First-principles data

| crystal | space group | system | theory | remark | result |
|---|---|---|---|---|---|
| O diffusion along the Σ7 (111) twist grain boundary in fcc Cu | - | - | DFT (PBEsol) | the same calculation in r2SCAN missed its lab check | E_segr vs the solute in its ground-state site in bulk Cu (<0 = bound) -0.80 eV |
| h-boron nitride | P63/mmc, No. 194 | nearest-neighbor Be_{B}–Be_{B} pair, at the measured lattice, charge 0, spin 1, about C1 symmetry, nucleus: B with 3 N at 1.42 to 1.44 Å, 1.42 Å from the atom with the most spin | HSE06 hybrid DFT | - | CQ(¹¹B) 3.89 MHz; η_EFG 0.02; net spin within the atom's Voronoi cell 0.009 electrons; Ns↑ − Ns↓ in the atom's PAW sphere -0.004 electrons; atomic p spin population ρp (PAW sphere) -0.007 electrons |
| Ru(C2H5)Cp(CO)2* → Ru(C2H4)Cp(CO)2* + H* on Ru(0001) precovered with 7.5 CO per nm² | - | surface cell area 1.59 nm² | optB88-vdW//rev-vdW-DF2 | the same calculation in rev-vdW-DF2 missed its lab check on clean surfaces' barriers | activation energy from the adsorbed reactant 1.09 eV; transition-state energy relative to the gas-phase reactant -1.20 eV; difference in gas-referenced transition-state energy between the covered and clean surfaces (covered − clean) 0.68 eV |
| zircon-type hafnium orthosilicate | - | nearest-neighbor P_{Si}–F_{O} pair, charge -4, C1 symmetry, atom: the defect's F, with 2 Hf and 4 O as neighbours | r2SCAN meta-GGA | - | maximum eigenvalue of the atom's 3×3 on-site Hessian block (all other atoms frozen) 13.6 eV/Å²; intermediate principal value of the onsite force-constant tensor Φii (all other atoms clamped) 10.4 eV/Å²; minimum principal value of the onsite force-constant tensor Φii (all other atoms clamped) 5.40 eV/Å² |
| atomic H adsorbed on Al/Ir-terminated IrAl(110) precovered with 5.9 Al(CH3) per nm² | - | 1.02 nm² cell | r²SCAN+rVV10//rev-vdW-DF2 | the same calculation in rev-vdW-DF2 missed its lab check on clean surfaces | formation energy with H2(g) as the reference state -0.33 eV; E_ads − E_ads(clean surface), positive if weaker 0.40 eV |
| free-standing 1T-PtSe2 ML with CO in place of one Se atom | - | - | r²SCAN+rVV10 | depends on the cell's size; a lower bound, as the guest's own compounds aren't counted; not checked against measurements | charge-neutral formation energy, Pt-rich limit, C from graphite, O from the O2 molecule -0.16 eV; charge-neutral formation energy, Se-rich limit, C from graphite, O from the O2 molecule 0.37 eV |
| 4H-SiC | P63mc | B on Si's site next to Mg on Si's site, 4H polytype, charge +1, spin 1, on the quasi-cubic site of Si and the quasi-cubic site of Si, about C1 symmetry, nucleus: C with 4 Si at 1.88 to 1.90 Å, 2.93 Å from the atom with the most spin | DD-PBE0 on HSE06 geometries | - | ¹³C isotropic hyperfine parameter a_iso 5.76 MHz; anisotropic ¹³C HFC A_aniso (A∥ = A_iso + 2A_aniso) 3.16 MHz; net spin within the atom's Voronoi cell 0.057 electrons |
| reaction Cu(hfac)(cod)* → Cu(hfac)* + cod* on Al-terminated θ-CuAl2(001) precovered with 3.8 CH3 per nm² | - | 1.83 nm² cell, cod: 1,5-cyclooctadiene, hfac: hexafluoroacetylacetonate | RPBE//rev-vdW-DF2 | the surface itself rearranges; a bond is so stretched that an adsorbate may be little more than its pieces; an adsorbed state may be short-lived; it may split as it lands; the saddle has no imaginary mode on a rigid slab; the search may have missed a lower arrangement of the layer; further bonds break past the saddle | activation energy from the adsorbed reactant 0.82 eV |
| the gas-phase ligand exchange Ru(CH2CHCH2)2(cod) + Si2H6 → RuH(CH2CHCH2)(cod) + CH2CHCH2SiH2SiH3 | - | cod: 1,5-cyclooctadiene | transition-state theory with Eckart tunneling on ωB97M-V//ωB97X-D3(BJ) | not checked against measurements | log10 P_rxn (per collision, T = 100 °C, high-pressure limit) -20.4; log10 P_rxn (per collision, T = 200 °C, high-pressure limit) -17.2; log10 P_rxn (per collision, T = 300 °C, high-pressure limit) -15.1; log10 P_rxn (per collision, T = 400 °C, high-pressure limit) -13.6 |
| near-interface V_P-H defect in an Al2O3/In-terminated InP(001) stack | - | depth 2.0 Å in InP from interface 1, upper cation-terminated InP(001)/Al2O3 interface | r2SCAN meta-GGA | one site in one model; includes a wider rearrangement of the stack; its depth differs with its charge; not checked against measurements | H binding energy at fixed charge state q = -1 (free-atom reference, positive = bound) 2.40 eV |
| aminated m-HfO2(001) (3.8 μ-NH2 nm⁻², 3.8 μ-OH nm⁻²) | - | Xe atom (no bond to the surface) of reacted XeF2 (split into Xe (with no bond to the surface) and 2 × F (on Hf)), coverage 0.95 × 10¹⁴ cm⁻² | r²SCAN+rVV10 | the surface is metastable, as it has a lower form; other products may be lower | z coordinate relative to the highest non-hydrogen atom of the slab without adsorbate 3.3 Å |
| the reaction chd* → cyclo[CH2CHCHCHCHCH]* + H* on Mo(110) precovered with 2.3 acac per nm² | - | 1.75 nm² cell, acac: acetylacetonate, chd: 1,3-cyclohexadiene | RPBE//rev-vdW-DF2 | the layer has a lower arrangement that the search missed; any barrier to entering the layer is left out | transition-state energy relative to the gas-phase reactant 1.27 eV |
| initially unpassivated silicon (111), 2×2 adatom model with rest atoms, after adsorbing 7.8 fluorine atoms per nm² | - | 1.53 nm² surface cell | rev-vdW-DF2//r²SCAN+rVV10 | a rebuilt layer, which a real surface needn't reach; r2SCAN+rVV10 missed its lab check on level shifts | vacuum potential energy step change from the unmodified surface, relative to the deep-slab potential 1.22 eV |
| gas-phase conversion of SiH(CH3)3 to SiBr(CH3)3 via protonolysis by HBr with release of H2 | - | - | PW6B95-D3(BJ)//ωB97X-D3(BJ) | the same calculation in ωB97M-V missed its lab check on activation energies | enthalpy barrier at 298 K with respect to the free reactants on the singlet potential energy surface 109.4 kJ/mol |
| wurtzite cadmium(II) sulfide | P63mc, No. 186 | Er_{Cd} center, optimal growth conditions for doping, Er at -3.6 eV and Cd at 0 eV on a chemical-potential scale where the pure elements are 0 | r²SCAN+rVV10 with HSE06 band edges | the guest's 4f shell is frozen; not checked against measurements | formation energy in the +1 charge state with the Fermi level at the valence band maximum -0.85 eV; formation energy with the Fermi level at midgap 0.26 eV |
| Na interstitial in a-ZrB2 | - | seeded in the largest open-volume sites and relaxed, site-averaged | PBEsol on r²SCAN geometries | the same calculation in r2SCAN missed its lab check; a learned potential made the glass; single hops understate the barrier to diffusion | minimum single-hop barrier 2.81 eV; solution energy at the transition state of the lowest-barrier hop (bulk Na reference) 5.06 eV |
| gaseous MgMe(NH2) | - | name: amido(methyl)magnesium | binary-encounter-Bethe (BEB) theory on G0W0 levels//ωB97X-D3(BJ) | not checked against measurements | electron-impact total ionization cross section (TICS) at 70 eV 9.52 Å²; electron-impact total ionization cross section (TICS) at 100 eV 9.00 Å²; electron-impact total ionization cross section (TICS) at 200 eV 6.87 Å²; electron-impact total ionization cross section (TICS) at 500 eV 3.91 Å²; electron-impact total ionization cross section (TICS) at 1000 eV 2.34 Å² |
| AlCl2 on Al/Co-terminated CoAl(110) with 5.5 preadsorbed P atoms/nm² | - | surface cell area 0.91 nm² | rev-vdW-DF2 | this method missed its lab check on clean surfaces; the program warned about an electronic state | ΔEf (vs. Al(s), HCl(g), H2(g)) -3.86 eV; E_ads − E_ads(clean surface), positive if weaker -0.04 eV |
| monoclinic ZrO2(001) bearing 7.5 bridging OH per nm² (hydroxylated) | - | reaction O-H* + WF6 → O-WF5* + HF (first ligand exchange), 1.07 nm² supercell | transition-state theory on RPBE//r²SCAN+rVV10 | r2SCAN+rVV10 missed its lab check on barriers | common logarithm of the reaction rate in s⁻¹ per open site under 1 Torr of reactant gas at 200 °C -14.2; common logarithm of the reaction rate in s⁻¹ per open site under 1 Torr of reactant gas at 300 °C -11.7; common logarithm of the reaction rate in s⁻¹ per open site under 1 Torr of reactant gas at 400 °C -10.0 |
| Ta2N (ditantalum nitride) | P-3m1, No. 164 | random distribution of O on the N sublattice, 6.1 defects per 100 lattice sites, i.e. 18% of the N sublattice, static lattice, directionally averaged | PBEsol + Kubo-Greenwood | the extrapolation to zero broadening is over 20% unsure | residual resistivity ρ0 20.1 uOhm cm; residual electrical resistivity normalized by defect concentration 3.3 μΩ cm per % of sites |
| unsupported w-AlN(0001) film (P6_3mc, 6 cation layers) | - | 2×2 periodicity, ion pairs adsorbed at 2 per 33 Å², NH2⁻ on the positive side and H⁺ on the negative side | PBEsol on r²SCAN+rVV10 geometries | not checked against measurements; unsure, as the film's gap is nearly or fully closed in r2SCAN+rVV10; includes the effect of the field from its faces' net charge; the bare film is only metastable | ΔE per surface charge pair added by NH3 uptake, vs. the bare slab (negative if favorable) -4.880 eV |
| O2 as a molecular interstitial in an amorphous oxide with cation composition In:Ga = 2:1 | - | at a site beside a void where it rests at charge 0 as a triplet O2 molecule, with O bonded to In at 2.33 Å, In at 2.52 Å, and O bonded to In at 2.64 Å, In at 2.65 Å, Fermi level at the conduction band minimum, against O2 gas | DD-PBE0 | a learned potential made the glass; not checked against measurements, and a related check on crystals missed; without dispersion; one site in one model | E_f (q = -1) 0.77 eV; E_f (q = -2) -0.39 eV |
| reaction HI* → H* + I* on Ru/Si-terminated CsCl-type RuSi(110) precovered with 5.1 I per nm² | - | surface cell area 0.97 nm² | harmonic transition-state theory on r²SCAN+rVV10//rev-vdW-DF2 | the same calculation in rev-vdW-DF2 missed its lab check on clean surfaces' barriers; any barrier to entering the layer is left out | log10 of the reactive sticking probability at 300 °C, assuming no blocking by the layer -0.3 |
| HF2⁻-induced splitting of the Si–N bond of the water-solvated silicon nitride cluster Si(NH2)3-NH2 | - | no further explicit solvent waters, etchant at 1 M, associative pathway | ωB97M-V/C-PCM//B3LYP-D4 | this method missed its lab check; the change with temperature is unreliable; with so few waters the barrier may be far off; ωB97M-V's Si-N barriers are far below those from measured etch rates | log₁₀(k_TST/s⁻¹) per bond (80 °C, [etchant] = 1 M) 1.1 |
| a-InGaZnO4 cooled at a rate of 3 × 10¹² K/s | - | O atom (bonded to 3 In and 1 Zn; 2.98 Å from the defect) at an O vacancy with one H 2.9 Å away (charge -1; as H on metal; the missing O was bonded to 3 In; the metals nearest to the vacant site are In at 1.9 Å, In at 1.9 Å, In at 2.0 Å, Zn at 2.9 Å and Ga at 3.5 Å) | LAK on r²SCAN geometries | such values missed their lab check; a learned potential made the glass; metals trap two of the electrons, and in HSE06 such forms are almost never as stable as charge +1; includes a lasting rearrangement of the glass | C_Q (e²qQ/h) of ¹⁷O -3.18 MHz |
| Sb_4/ML-MoSe2 (ML = monolayer) | - | no reaction with the surface | rev-vdW-DF2 | the same calculation in r2SCAN+rVV10 missed its lab check | energy change on going from the flat-lying to the heaped or upright form -1.66 eV |
| bare Ag(111) | - | ordered monolayer of the carboxylic acid C12H22O2 (R-COOH → RCOO* + ½ H2, R = undec-10-enyl), 5.56 molecules per nm², 2 per cell | BEEF-vdW on rev-vdW-DF2 geometries | this kind of calculation missed its lab check; such changes were mostly too negative | work function change upon coating 0.30 eV |
| beta-Si3N4 | P63/m | interstitial Rh, charge 0, spin 1/2, about C1 symmetry, nucleus: N with 3 Si at 1.75 Å and 1 Rh at 2.38 Å, 2.38 Å from the atom with the most spin | DD-PBE0 on HSE06 geometries | - | ¹⁴N Fermi contact hyperfine constant 5.51 MHz; nitrogen-14 anisotropic hyperfine parameter (A∥ − a)/2 1.52 MHz; ¹⁴N quadrupole coupling constant e²qQ/h -1.47 MHz; net spin within the atom's Voronoi cell 0.021 electrons |
| single Os adatom on uncoated InP(110) | - | - | r²SCAN+rVV10 | this method missed its lab check on metal adatoms; a lower site may have been missed; one such structure, met by chance | adsorption energy from the free atom, once it has entered or rearranged the surface -5.180 eV |
| orthorhombic Hf0.5Zr0.5O2(100) on amorphous SiO2 | - | O atom (bonded to 1 Si at 1.59 Å and 1 Hf at 2.03 Å with an angle of 119°; 2.6 Å from the defect's centre; 1.1 Å into the amorphous SiO2 from the interface) at an O vacancy with added N (charge +1; 0.6 Å into the orthorhombic Hf0.5Zr0.5O2 from the interface) in a stack | HSE06 hybrid DFT | one small model of the interface; the alloy is an ordered stand-in; includes a wider rearrangement of the stack | IAO partial charge on O in the ground state -0.86 e |
| amorphous gallium zinc oxide with an atomic Ga:Zn ratio of 1:2 | - | Zn atom (bonded to 4 O; 3.61 Å from the defect) at an O vacancy holding one H (charge +1; as H on metal; the missing O was bonded to 1 Ga and 3 Zn; nearest metals Ga at 1.9 Å, Zn at 2.0 Å, Zn at 2.5 Å, Zn at 2.6 Å and Zn at 3.5 Å) | r2SCAN meta-GGA | such values missed their lab check; a learned potential made the glass | ⁶⁷Zn quadrupolar coupling constant C_Q -20.7 MHz; quadrupolar asymmetry 0.47 |
| GaN (gallium(III) nitride) | - | Ir_{i} center, charge +3, atom: Ga with 4 N at 1.81 to 2.10 Å and 1 Ir at 2.33 Å, 2.3 Å from the defect | HSE06 ΔSCF on r²SCAN geometries | such values missed their lab check, which had only other elements | ΔEB(Ga 2p) relative to the perfect crystal 2.08 eV |